Calculated properties

Calculations on the initial uptake of tricarbonyl(trimethylenemethane)ruthenium after the inhibitor benzotriazole (100 Pa; a layer with a one-molecule gap in each cell wherever it stays) on bare Ru(0001) vs. methylated a-SiO₂ as a SiOCH model (2.8 nm⁻² Si-CH₃, 1.4 nm⁻² OH) (precursor at 10 Pa) with transition-state theory on optB88-vdW//r²SCAN+rVV10 (no better than guessing on published processes) (remark: r2SCAN+rVV10 missed its lab check on sticking probabilities; first steps on ideal surfaces, not a film's selectivity; one patch of a glass that a learned potential made; the slab may have a lower form; this approach missed its lab check on selectivity; uptake on Ru(0001) may be too high; uptake on SiOCH may be too low) yield a log10 of the ratio of the uptake rate on Ru(0001) to that on SiOCH at 150 °C of 8.2.